Simulation summary

formula & space group & case & functional & computed smallest direct gap [eV] \\
\hline
HfSi$_{5}$N$_{8}$ & I$\bar{4}$ & +2% isotropic strain within the (001) plane & evGW0@r2SCAN & 5.046 \\